Calculated properties

We ran GGA-PBEsol on randomly distributed In_Si substitutional defects in CoSi₂ [Fm-3m, #225] (12.1 defects per 100 lattice sites, i.e. 18% of the Si sublattice) and found that its shortest distance from In to the nearest In is 2.74 Å, its shortest distance from In to the nearest Co is 2.41 Å, its shortest distance from In to the nearest Si is 2.63 Å, its shortest distance from Co to the nearest Co is 2.65 Å, its shortest distance from Co to the nearest Si is 2.12 Å and its shortest distance from Si to the nearest Si is 2.41 Å.